Calculated properties

| Compound | Symmetry | Method | Mean density of states in a window of roughly ±0.4 eV centred on EF [states/eV per atom] | Spin polarisation near the Fermi level [%] | Maximum atom-resolved spin moment [μB] |
|---|---|---|---|---|---|
| LiFe₆Ga₄ | R-3m | PW91 | 0.575 | -33.09 | 1.998 |